Computed values

Calculations on monoclinic RbCsSiTe$_3$ in P2/m, No. 10 with HSE06 yield a calculated E$_g$^dir of 1.82 eV. Calculations on orthorhombic calcium scandium aluminum oxide (Ca$_2$ScAlO$_5$) in Ima2, No. 46 with HSE06 yield a calculated E$_g$^dir of 5.19 eV. Calculations on tetragonal YGd$_2$KO$_4$I$_2$ in P4/mmm, No. 123 with HSE06 yield a calculated E$_g$^dir of 3.38 eV and a calculated band gap in the presence of spin-orbit coupling of 3.38 eV. Calculations on orthorhombic CrGaSiO$_5$ in Pnma, No. 62 with HSE06 yield a calculated E$_g$^dir of 4.98 eV.